Simulation summary

Be2Cd2ZnHgS6 [Cm], +2.25% shear strain between [100] and [010] / GGA-PBEsol / lowest optical phonon at the zone centre (negative if imaginary) 27.26 cm⁻¹